LDA gives Al$_{4}$Au$_{3}$Co [No. 164] a density of states within about 0.2 eV of the Fermi level of 0.488 states/eV per atom.
HSE06 gives Bi$_{3}$Ga$_{3}$Au$_{4}$ [No. 156] a formation energy of -0.08 eV per atom.
PBEsol predicts that Zn$_{5}$MgSe$_{2}$Te$_{4}$ [No. 156] (at the lattice parameters of MgCd$_{5}$Se$_{2}$Te$_{4}$) has an elastic constant C33 of 55.64 GPa and an elastic constant C44 of 16.17 GPa.
PBEsol predicts that wurtzite MgSe [No. 186] has a lattice constant a of 4.219 Å, a lattice constant c of 6.782 Å, a density of 3.280 g/cm³, a mean distance to the nearest neighbour of 2.569 Å, a shortest distance from Se to its first shell of neighbours of 2.569 Å and a longest distance from Se to its first shell of neighbours of 2.576 Å. When it is measured, a = 4.145, c = 6.723 Å (hexagonal). When MgSe (cubic) is measured, the density is 4.2 g/cm³.
r2SCAN gives PbCdAs$_{2}$ [No. 40] a reflectance at 589 nm of 34.06 %, a refractive index at 589 nm of 2.944, an extinction coefficient at 589 nm of 1.518, a refractive index at 193 nm of 1.184 and an extinction coefficient at 193 nm of 2.137.
r2SCAN gives Ga2AlB2N5 [Imm2] a median energy of the optical transitions of 9.751 eV.
vdW-DF-C09 gives Pt$_{3}$SnZrSe$_{10}$ [No. 156] a density of states within about 0.4 eV of the Fermi level of 0.187 states/eV per atom.
HSE06 predicts that Rb2MgIBr3 [Immm] has a lattice constant a of 5.403 Å, a lattice constant b of 5.788 Å, a lattice constant c of 17.08 Å, a density of 3.494 g/cm³, a mean distance to the nearest neighbour of 2.912 Å and a shortest distance from I to its first shell of neighbours of 2.894 Å.
PBEsol predicts that NiIrFeNb [No. 47] (120° spin spiral) has a mean distance to the nearest neighbour of 2.621 Å.
LDA gives Cr3NiN [P-4m2] (remark: doubtful: it includes the strain energy of another functional's geometry) a formation energy of -0.31 eV per atom.
r2SCAN gives VW$_{2}$S$_{5}$Te [No. 156] (remark: doubtful: it includes the strain energy of another functional's geometry) a formation energy of -0.78 eV per atom.
r2SCAN gives Al$_{3}$BP$_{4}$ [No. 160] a hole mass (harmonic mean over directions) of 0.348 m_e.
r2SCAN+rVV10 predicts that In2ZrF6 [P-31m] (at 3 GPa) has a lattice constant a of 6.588 Å, a lattice constant c of 4.041 Å, a density of 4.755 g/cm³, a mean distance to the nearest neighbour of 2.164 Å and a mean distance from the F site to its first shell of neighbours of 2.022 Å.
PET-MAD-S 1.6 (machine-learned potential) gives Si4GeSn3 [P3m1] (-0.8% biaxial strain in the (0001) plane) an energy relative to the unstrained cell of 1.382 meV/atom and a mean in-plane stress, positive in tension of -1.093 GPa.
PET-OMAD-S (machine-learned potential) gives Nb$_{5}$Ta$_{4}$ [No. 139] a volume of 17.6 Å³ per atom.
PET-OMat-S (machine-learned potential) predicts that Co$_{5}$Ti [No. 216] has a formation energy of -0.10 eV per atom.